Within rev-vdW-DF2//r2SCAN+rVV10, RuCp2 adsorbed on bare Ge(111), with adatoms and rest atoms (2×2) (coverage 0.60 × 10¹⁴ cm⁻², molecular state) (remark: the same calculation in r2SCAN+rVV10 missed its lab check) is found to have an E_slab+ads − E_slab − E_ads,free of -0.59 eV.